Computed values

Sc5Ni4Cu (space group P4/mmm) was studied in r2SCAN, where its K0 equals 112 GPa.
Within r2SCAN, GaRuY2 (space group P4/mmm, no. 123) is found to have a K0 of 89 GPa.
Within r2SCAN, MgZn2-type Os2Sm is found to have a K0 of 216 GPa.
olivine lithium magnesium orthophosphate was studied in r2SCAN, where its K0 equals 97 GPa.
Mg5Sc4 (space group I4/mmm, no. 139) was studied in r2SCAN, where its K0 equals 48 GPa.
Ni6FeMn (space group P4/mmm, no. 123) was studied in r2SCAN, where its K0 equals 201 GPa.
Within r2SCAN, molybdenum hemicarbide (Mo2C) (space group P-3m1, no. 164) is found to have a K0 of 284 GPa. When Mo2C (phase not stated) is measured, the bulk modulus is 307 GPa.
Within r²SCAN+rVV10, NbAgRb2Se4 (space group Fddd, no. 70) is found to have a K0 of 20 GPa.
CaB4S7 (space group Pmn21) was studied in r2SCAN, where its K0 equals 59 GPa.
Within r2SCAN, C15 BiAu2 is found to have a K0 of 111 GPa.
Within r2SCAN, Ac2LaRb3O6 (space group C2/m, no. 12) is found to have a K0 of 65 GPa.
C8H14O4 (space group P1) was studied in r²SCAN+rVV10, where its K0 equals 15 GPa.
Within r²SCAN+U, SnCrSr2O6 (space group P4/mmm, no. 123) is found to have a K0 of 175 GPa.
Within r2SCAN, Zn2WTi3 (space group P4/mmm, no. 123) is found to have a K0 of 133 GPa.
Within r2SCAN, ZnAuLaCa (space group F-43m, no. 216) is found to have a K0 of 56 GPa.
AlY4Se2 (space group Cmcm, no. 63) was studied in r²SCAN+rVV10, where its K0 equals 70 GPa.